Simulation summary

| formula | symmetry | functional | reflectance (λ = 450 nm) [%] | reflectance (λ = 550 nm) [%] | reflectance (λ = 633 nm) [%] | reflectance (λ = 650 nm) [%] |
|---|---|---|---|---|---|---|
| lanthanum palladium indium arsenide La2Pd4InAs3 | P-4m2 | DFT (r2SCAN) | 43 | 48 | 47 | 46 |
| lanthanum scandium nickel phosphide LaScNi2P2 | P-3m1 | DFT (r2SCAN) | 42 | 42 | 43 | 44 |
| Y-Cu-Zn compound YCu8Zn3 | P3m1 | DFT (r2SCAN) | 59 | 64 | 70 | 72 |
| Rh-Cu-Al compound RhCu3Al6 | P3m1 | DFT (r2SCAN) | 55 | 52 | 50 | 49 |
| Ag-In-Ga compound Ag7In2Ga2 | C2/m | DFT (r2SCAN) | 68 | 72 | 77 | 78 |
| Sc6SiP2S3 | C2/m | DFT (r2SCAN) | 33 | 36 | 36 | 36 |
| lanthanum tin nitride La3SnN | Pm-3m | r2SCAN+rVV10 | 43 | 44 | 43 | 43 |
| AgSbTe | C2/m | r2SCAN+rVV10 | 53 | 51 | 49 | 48 |
| Fe-Ni-Pt compound Fe6NiPt | Cmmm | DFT (r2SCAN) | 52 | 54 | 60 | 61 |
| Zr-Co-Ir compound Zr6Co2Ir | Immm | DFT (r2SCAN) | 56 | 58 | 58 | 58 |
| Y2C2Te | C2/c | DFT (r2SCAN) | 28 | 30 | 37 | 39 |
| tantalum vanadium boride Ta2VB6 | P6/mmm | DFT (r2SCAN) | 55 | 66 | 72 | 73 |
| Ti-Ni-Pt-In compound TiNiPtIn | F-43m | DFT (r2SCAN) | 50 | 47 | 53 | 52 |
| Ag-Ga-Sn compound AgGaSn2 | P4/mmm | DFT (r2SCAN) | 81 | 83 | 80 | 80 |
| CuSn2SeS3 | R-3m | DFT (r2SCAN) | 29 | 30 | 29 | 28 |
| Mg-Ti-Ir compound Mg5TiIr6 | Immm | DFT (r2SCAN) | 51 | 52 | 49 | 48 |
| Mg-In-Ga compound MgIn3Ga4 | C2/m | DFT (r2SCAN) | 86 | 86 | 84 | 84 |
| Sc-Hf-Zn compound Sc2HfZn8 | C2/m | DFT (r2SCAN) | 54 | 55 | 55 | 56 |
| LaMg9Pd3 | C2/m | DFT (r2SCAN) | 56 | 70 | 70 | 70 |
| La-Y-Co-Sn compound La2YCoSn | P4/mmm | DFT (r2SCAN) | 46 | 47 | 48 | 48 |
| Dy-Os compound Dy3Os | Pnma | DFT (r2SCAN) | 53 | 53 | 52 | 52 |
| magnesium rhodium aluminum silicide Mg4Rh2AlSi | P-6m2 | DFT (r2SCAN) | 58 | 54 | 51 | 52 |
| Y2Ga3Si2 | C2/m | DFT (r2SCAN) | 61 | 61 | 61 | 61 |
| Ca-Ti-Ni compound CaTiNi2 | P4/mmm | DFT (r2SCAN) | 39 | 59 | 52 | 51 |
| Ca-Pd-Zn compound Ca2PdZn | P4/mmm | DFT (r2SCAN) | 44 | 65 | 71 | 70 |
| LuSi | Cmcm | DFT (r2SCAN) | 47 | 43 | 39 | 39 |
| Mg2IrGa3 | P63/mmc | DFT (r2SCAN) | 51 | 51 | 50 | 50 |
| ordered Zr0.2Ti0.8Ir | P4/mmm | DFT (r2SCAN) | 54 | 57 | 54 | 53 |
| calcium palladium bismuth antimonide Ca2Pd6BiSb | C2/m | DFT (r2SCAN) | 52 | 56 | 60 | 61 |
| Au-Al-Bi compound Au2Al2Bi | I4/mmm | DFT (r2SCAN) | 70 | 70 | 73 | 74 |
| ordered Sr0.2Ca0.8Mg | P4/mmm | DFT (r2SCAN) | 59 | 60 | 57 | 57 |
| Fe-Ni compound Fe4Ni3 | P6/mmm | DFT (r2SCAN) | 64 | 58 | 61 | 62 |